First-principles data

Q: What does r²SCAN give for Ba3F8 (Cm, No. 8)?
A: The spacing between the uppermost valence band and the next one of like spin is 0.02 eV and the separation of the valence-band edges of the two spin channels is 0.06 eV.

Q: What does r²SCAN give for K4O4Os (C2/m, No. 12)?
A: The spacing between the uppermost valence band and the next one of like spin is 0.00 eV.

Task: estimate the r2SCAN+rVV10 result for Cl8PuSn2Tl (P-1, No. 2).
Answer: spacing between the uppermost valence band and the next one of like spin 0.15 eV and separation of the valence-band edges of the two spin channels 1.08 eV

Q: What does r2SCAN+U give for α-CoO6V2 (C2/m, No. 12)?
A: The spacing between the uppermost valence band and the next one of like spin is 0.06 eV.

Task: estimate the r2SCAN+U result for Y2MgVO6 (P21/c).
Answer: spacing between the uppermost valence band and the next one of like spin 0.00 eV

Task: estimate the r2SCAN+U result for MnSn2SbO8 (Cmmm).
Answer: spacing between the uppermost valence band and the next one of like spin 1.06 eV

Task: estimate the r²SCAN result for CaAgZn2F8 (I-4m2).
Answer: spacing between the uppermost valence band and the next one of like spin 0.23 eV

Task: estimate the r2SCAN+U result for BaFe2Nb2O9 (Fmm2).
Answer: spacing between the uppermost valence band and the next one of like spin 0.00 eV

Task: estimate the r2SCAN+U result for CeCl6CsIn2 (R3, No. 146).
Answer: spacing between the uppermost valence band and the next one of like spin 0.55 eV and separation of the valence-band edges of the two spin channels 0.55 eV

Task: estimate the r2SCAN+U+rVV10 result for Mn3TeO8 (C2/m).
Answer: spacing between the uppermost valence band and the next one of like spin 0.33 eV

Task: estimate the r²SCAN result for AsMnNdO (P4/nmm, No. 129).
Answer: spacing between the uppermost valence band and the next one of like spin 0.00 eV

Task: estimate the r2SCAN+U result for Ca3FeO12ScSi3 (Ia-3, No. 206).
Answer: spacing between the uppermost valence band and the next one of like spin 0.00 eV